Calculated properties

We ran r2SCAN+rVV10//rev-vdW-DF2 on an adlayer of RhCp on Rh(111) (supercell area of 1.01 nm²) (remark: not checked against measurements; the slab's lower magnetic state isn't used) and found that its mean energy of formation per adsorbate from Rh(s), CH4(g) and H2(g) at 1.0 per nm² is 5.62 eV, its mean energy of formation per adsorbate from Rh(s), CH4(g) and H2(g) at 2.0 per nm² is 5.66 eV, its mean energy of formation per adsorbate from Rh(s), CH4(g) and H2(g) at 3.0 per nm² is 5.62 eV and its mean energy of formation per adsorbate from Rh(s), CH4(g) and H2(g) at 4.0 per nm² is 5.72 eV. When La2Rh7 (#166) (r2SCAN-optimized geometry) is calculated with LAK + Boltzmann transport with a constant mean free path (remark: the same calculation in r2SCAN missed its lab check; so anisotropic that a polycrystal's value can lie far from the mean), the initial slope dρ_H/dB of the ordinary Hall resistivity for B ∥ a at 295 K (negative if electron-like) is 0.283 ×10⁻¹⁰ m³/C, the ordinary Hall resistivity per unit field ρH/B at 295 K for weak B along c (negative for electron-like conduction) is 1.99 ×10⁻¹⁰ m³/C and the direction-averaged ordinary low-field Hall coefficient RH at 295 K (negative for electrons) is 0.853 ×10⁻¹⁰ m³/C. When gaseous RuCl2(OH)⁺ (triplet, cation of: dichloro(hydroxo)ruthenium) is calculated with r2SCAN-D4//ωB97X-D3(BJ), the quintet-state electronic energy with respect to the triplet state is 0.27 eV. When N_O in amorphous In-Ga-Zn-O (In:Ga:Zn = 3:2:1) (O site with bonds of 1.91 Å to Ga, 2.17 and 2.21 Å to In and 2.24 Å to Zn before substitution) is calculated with HSE06 (remark: a learned potential made the glass; not checked against measurements, and a related check on crystals missed; a single hole may be bound too weakly; one site in one model), the effective U of the defect is 0.14 eV. When the reaction GaCH3(g) + H* → GaH(CH3)* (insertion in a surface bond) at a surface Si atom on H-terminated Si(110) (cell area 1.25 nm²) is calculated with HSE06-D3(BJ)//r2SCAN+rVV10 with a ωB97M-V cluster correction (remark: not checked against measurements), the ΔE_ads of the pre-reaction complex (negative when bound) is -0.40 eV and the E(product) − E(separated reactants) is -1.16 eV. When an O atom (bonded to 1 In, 1 Ga and 1 Zn at 1.88 to 2.13 Å) in InGaZnO4 with an amorphous structure (quenched structure 7, no defects) is calculated with r2SCAN with semicore states (remark: such values missed their lab check; a learned potential made the glass), the ¹⁷O QCC (C_Q) is 4.28 MHz. When the vacancy-B pair (V_{O}–B_{Si}) in sinoite (Si2N2O) (charge 0, spin 1/2, about C1 symmetry, nucleus: N with 3 Si at 1.71 to 1.74 Å, 1.74 Å from the atom with the most spin) is calculated with HSE06, the p-orbital spin population in the atom's PAW sphere is 0.040 electrons. When diffusion of interstitial O in WC (#187) (direction of maximum diffusivity [001], in O2 at 1 bar, extrapolated from infinite dilution, compound phases not considered) is calculated with RPBE + harmonic transition-state theory on rescaled r2SCAN geometries and vibrations (remark: not checked against measurements; a lower path may have been missed), the log10 P (permeability in atoms/m/s, T = 100 °C) is -53.3, the log10 P (permeability in atoms/m/s, T = 400 °C) is -21.4 and the log10 P (permeability in atoms/m/s, T = 800 °C) is -6.6.